First-principles data

Compound & Symmetry & Case & Theory & Result \\
\hline
rhombohedral Zr3C & #167 & - & PBEsol & near-Fermi-level density of states (DOS, window half-width ≈ 0.2 eV) 0.887 states/eV per atom; G_VRH 62.92 GPa; Hill Young's modulus EH 162.5 GPa; elastic constant C11 217.2 GPa; elastic constant C12 83.64 GPa; elastic constant C13 84.26 GPa \\
ScHf4Ti & Amm2 & +1.2% biaxial strain in the (100) plane & HSE06 & near-Fermi-level density of states (DOS, window half-width ≈ 0.2 eV) 0.508 states/eV per atom; E_strain 4.178 meV atom⁻¹; average in-plane stress (σxx + σyy)/2 (tensile > 0) 2.433 GPa \\
trigonal Sn2SSeTe2 & #156 & - & LDA & near-Fermi-level density of states (DOS, window half-width ≈ 0.2 eV) 0.300 states/eV per atom \\
monoclinic Ca2Zn3Al & #8 & - & HISS & near-Fermi-level density of states (DOS, window half-width ≈ 0.2 eV) 0.356 states/eV per atom \\
monoclinic PbSiGe2 & #12 & - & HSEsol & near-Fermi-level density of states (DOS, window half-width ≈ 0.2 eV) 0.022 states/eV per atom \\
rhombohedral magnesium silicon nitride (MgSiN2) & #166 & on the lattice of MgCN2 & SOGGA & near-Fermi-level density of states (DOS, window half-width ≈ 0.2 eV) 0.090 states/eV per atom \\
tetragonal CoAgSn4 & #123 & on the lattice of CoCuSn4 & LDA & near-Fermi-level density of states (DOS, window half-width ≈ 0.2 eV) 0.400 states/eV per atom \\
CaFeO2 & P4/mmm & - & PBEsol & near-Fermi-level density of states (DOS, window half-width ≈ 0.2 eV) 0.445 states/eV per atom; average Fermi velocity 3.858 10⁵ m/s; spin polarisation near the Fermi level -55.73 %; largest on-site spin moment 2.478 μB \\
rhombohedral PdAu & #166 & - & r2SCAN+D3(BJ)-ATM & near-Fermi-level density of states (DOS, window half-width ≈ 0.2 eV) 0.600 states/eV per atom; average Fermi velocity 5.278 10⁵ m/s; orientationally averaged unscreened plasma frequency 6.054 eV; ab-plane unscreened plasma frequency 6.186 eV; intraband plasma frequency ωp (E ∥ c) 5.783 eV; ρ × λ (directional average) 9.498 10⁻¹⁶ Ω m² \\
monoclinic GeSn4C & #8 & at 1.5 GPa & r²SCAN & near-Fermi-level density of states (DOS, window half-width ≈ 0.2 eV) 0.120 states/eV per atom \\
orthorhombic LuO3 & #63 & -2% biaxial strain in the (001) plane & TM & near-Fermi-level density of states (DOS, window half-width ≈ 0.2 eV) 1.040 states/eV per atom \\
tetragonal Ni2CuAl & #119 & - & BLYP & near-Fermi-level density of states (DOS, window half-width ≈ 0.2 eV) 0.563 states/eV per atom; average Fermi velocity 4.565 10⁵ m/s \\
rhombohedral MgHg3S2Se2 & #166 & on the lattice of MgPb3S2Se2 & BEEF-vdW & near-Fermi-level density of states (DOS, window half-width ≈ 0.2 eV) 0.519 states/eV per atom \\
cubic Ca3AlO & #221 & +0.5% uniaxial strain along [110] & PBEsol & near-Fermi-level density of states (DOS, window half-width ≈ 0.2 eV) 0.712 states/eV per atom \\
tetragonal SnGe3 & #115 & -0.5% biaxial strain in the (001) plane & PBEsol & near-Fermi-level density of states (DOS, window half-width ≈ 0.2 eV) 0.057 states/eV per atom; E_strain 0.449 meV atom⁻¹; average in-plane stress (σxx + σyy)/2 (tensile > 0) -0.505 GPa \\
tetragonal NiGa2Se4 & #111 & - & SCAN+rVV10 & near-Fermi-level density of states (DOS, window half-width ≈ 0.2 eV) 0.183 states/eV per atom; spin polarisation near the Fermi level -86.15 %; largest on-site spin moment 1.283 μB \\